Simulation summary

formula  space group  case  functional  remark  surface energy [J/m2]
Sc₃AsTe  P2₁/m  (010) slab, 7.9 Å thick layer  r²SCAN  -  1.22
WPt3Cu2  P4/mmm  (110) surface, 7.8 Å film  r²SCAN  -  2.32
HfTeH2  R3m  (11-20) surface, 10.6 Å film  DFT-LDA  doubtful: it includes the strain energy of another functional's geometry  0.92
rutile tin dioxide  -  (101) slab, 10.7 Å thick layer  DFT-LDA  doubtful: it includes the strain energy of another functional's geometry  1.88
Zr5Mo  P4/mmm  (110) surface, 7.0 Å film  r2SCAN+SOC  -  1.62
silver aluminum sulfide  Pna2₁  (010) slab, 11.8 Å thick layer  HSE  -  0.47
ordered SnS₀.₅Te₀.₅  Pmc2₁  (010) slab, 4.6 Å thick layer  PET-OMAD-S (machine-learned potential)  doubtful: the cells may differ in a second way, such as a distortion that only some of them made, so their differences needn't come from the stated change  0.20
α-PbCl2-type manganese(II) fluoride  -  (010) slab, 10.5 Å thick layer  r2SCAN+rVV10  not the ground state; doubtful: the cells may differ in a second way, such as a distortion that only some of them made, so their differences needn't come from the stated change  0.62
disodium cyanamide  C2/m  (100) slab, 7.1 Å thick layer  DFT-LDA  doubtful: it includes the strain energy of another functional's geometry  0.74
Mg₅Bi  P6̄2m  (101̄0) slab, 4.8 Å thick layer  HSE  doubtful: it includes the strain energy of another functional's geometry  0.69
Cr3Fe3GeAs2  P-62m  (10-10) surface, 20.4 Å film  HSE  doubtful: it includes the strain energy of another functional's geometry  0.58
VAu₈  I4/mmm  (001) slab, 8.0 Å thick layer  SevenNet-0 (machine-learned potential)  not the ground state  0.93
Ga₃Al₂N₂P₃  I4̄m2  (100) slab, 3.6 Å thick layer  GGA-PBEsol  doubtful: the cells may differ in a second way, such as a distortion that only some of them made, so their differences needn't come from the stated change  0.72
MgPtIn  F4̄3m  (110) slab, 8.9 Å thick layer  mBEEF  doubtful: it includes the strain energy of another functional's geometry  0.94
Cd₂HgS₂Te  I4̄m2  (100) slab, 6.5 Å thick layer  r²SCAN  -  0.32
BaPt₂Zn₂  I4/mmm  (100) slab, 6.5 Å thick layer  GGA-PBEsol  -  1.00